[rev-vdW-DF2] pristine Mo(110), ordered monolayer of the alkyne C12H5F17 (R-C≡CH → RCC* + ½ H2, R = 1H,1H,2H,2H-perfluorodecyl), 1-molecule cell, 2.38 molecules/nm²: number of gauche defects in the chains = 0 per cell, average number of bonds anchoring the adsorbate to the surface = 6 per molecule, avg. bond length, adsorbate C to substrate Mo = 2.21 Å
[rev-vdW-DF2] clean monoclinic HfO2(-111), ordered monolayer of the thiol C6H5F9S (R-SH → RS* + H*, R = 1H,1H,2H,2H-perfluorohexyl, H* on a surface anion), 3-molecule cell, 3.44 molecules/nm² (remark: protons moved, so the layer isn't quite the equation's product): number of gauche defects in the chains = 0 per cell, average number of bonds anchoring the adsorbate to the surface = 1.33 per molecule, avg. bond length, adsorbate S to substrate Hf = 2.71 Å
[rev-vdW-DF2] Si(111) with every atop Si site capped by one H atom, ordered monolayer of the alkene C20H40 (Si-H* + R-CH=CH2 → Si-CH2CH2R*, R = octadecyl), 2-molecule cell, 3.13 molecules/nm²: number of gauche defects in the chains = 0 per cell, average number of bonds anchoring the adsorbate to the surface = 1 per molecule, avg. bond length, adsorbate C to substrate Si = 1.92 Å
[rev-vdW-DF2] bare Cu(111), ordered monolayer of the carboxylic acid C12H24O2 (R-COOH → RCOO* + ½ H2, R = undecyl), 4.55 molecules per nm², 1 per cell: number of gauche defects in the chains = 0 per cell, average number of bonds anchoring the adsorbate to the surface = 2 per molecule, avg. bond length, adsorbate O to substrate Cu = 1.99 Å
[rev-vdW-DF2] bare Ru(0001), ordered monolayer of the sulfonic acid C18H38O3S (R-SO3H → RSO3* + ½ H2, R = octadecyl), 3.97 molecules per nm², 1 per cell: number of gauche defects in the chains = 0 per cell, average number of bonds anchoring the adsorbate to the surface = 3 per molecule, avg. bond length, adsorbate O to substrate Ru = 2.22 Å
[rev-vdW-DF2] pristine W(110), ordered monolayer of the carboxylic acid C12H24O3 (R-COOH → RCOO* + ½ H2, R = 11-hydroxyundecyl), 1-molecule cell, 4.72 molecules/nm²: number of gauche defects in the chains = 0 per cell, average number of bonds anchoring the adsorbate to the surface = 2 per molecule, avg. bond length, adsorbate O to substrate W = 2.11 Å